DFT results

Formula, Symmetry, System, Functional, Remark, Result
Al2Sc, No. 227, "unsupported (100) film with a thickness of 1.83 nm, made, 19-layer slab, both surfaces Al-terminated, T = 300 K, transport along the higher-conductance in-plane <110> direction", RPBE on rescaled r²SCAN geometries, not checked against measurements, G_ball/W 8.36 G₀/nm; conductance per unit cross-section in the ballistic limit 0.350 ×10¹⁵ S/m²; Sharvin conductance per unit area relative to the bulk value 0.657; electrical conductivity normalized to the bulk value for the same constant relaxation time 0.463
PtAl2, Fm-3m, "free-standing 2.92 nm thick (110) film, 14 atomic layers, 300 K, current along [001]", PBEsol on rescaled r²SCAN geometries, not checked against measurements, conductance per unit width in the ballistic limit (Fermi energy shifted by -0.2 eV) 27.8 G₀/nm; conductance per unit width in the ballistic limit (Fermi energy shifted by -0.1 eV) 28.0 G₀/nm; conductance per unit width in the ballistic limit (Fermi energy shifted by +0.1 eV) 25.4 G₀/nm; conductance per unit width in the ballistic limit (Fermi energy shifted by +0.2 eV) 27.3 G₀/nm